Formula & Space group & Functional & Result \\
\hline
CaRh$_{2}$Zn$_{2}$ & P4/mbm, tetragonal & r2SCAN & average net Bader charge per Ca atom 1.29 e; average net Bader charge per Rh atom -0.85 e; average net Bader charge per Zn atom 0.20 e \\
CaGaInSr & F-43m, cubic & r2SCAN & ε″ (interband, 0.5 eV) 29; ε″ (interband, 0.75 eV) 17; ε″ (interband, 1 eV) 14; ε″ (interband, 1.25 eV) 19; ε″ (interband, 1.5 eV) 17; ε″ (interband, 2 eV) 8.3 \\
Ba3FeTa2O9 & C2/m & r2SCAN+U & electron effective mass m$_{n}$* (density of states) 0.89 m_e; N$_{C}$ (300 K) 2.1e+19 per cm³; energy of the next same-spin conduction band above the lowest conduction band 0.10 eV; hole effective mass 8.2 m_e; hole DOS effective mass 11 m_e; N$_{v}$ at 300 K 9.6e+20 per cm³ \\
Mo$_{3}$Ta$_{2}$ & R-3m, rhombohedral & r2SCAN & 400–700 nm absorption cross section per volume of a sphere in water in the small-particle limit 9.9 μm²/μm³; 700–1350 nm absorption cross section per volume of a sphere in water in the small-particle limit 3.8 μm²/μm³ \\
Mg5In4Al & P4/mmm & r2SCAN & volume 22.0 Å³/atom \\
Fe2NbSe3 & P21/m & HSE06 & calculated VBM–CBM gap 0.00 eV \\
BrClIr$_{2}$Te$_{2}$ & Pmm2, orthorhombic & r2SCAN+rVV10 & Fermi-level DOS including spin-orbit effects 0.05 per eV per atom \\
RbCdAsO4 & R-3 & r2SCAN & conduction-band effective mass parallel to the ab plane 0.38 m_e; m$_{e}$*[001] 0.70 m_e \\
Ca$_{2}$Pd$_{2}$Sn & Immm, orthorhombic & r2SCAN & ħω_p 4.57 eV; root-mean-square Fermi velocity 6.36 ×10⁵ m/s; ρλ 16.7 ×10⁻¹⁶ Ω m²; minimum plasma frequency 2.23 eV; largest intraband plasma frequency 6.79 eV; ρλ along the most favorable axis 8.67 ×10⁻¹⁶ Ω m² \\
Ga$_{4}$LaRu & Cmcm, orthorhombic & r2SCAN & abs(C$_{Q}$) for Ru 53.7 MHz; highest-frequency Ru NQR line 15.5 MHz \\
Ni$_{7}$Si$_{3}$ & C2/m, monoclinic & r2SCAN & shear modulus of elasticity 76.9 GPa; E 206 GPa; Poisson's coefficient ν 0.34; density 7.76 g/cm³; incompressibility K 217 GPa; universal elastic anisotropy index 0.89 \\
Br$_{6}$InK$_{2}$V & P-1, triclinic & r2SCAN+U+rVV10 & electron mass parallel to the a-axis 0.57 m_e \\